First-principles data

compound; symmetry; case; functional; outward relaxation of surface F atoms relative to the slab center [Å]
SrNiF6 (01-12) surface; R-3m; F termination above 2 F; r2SCAN+U; -0.01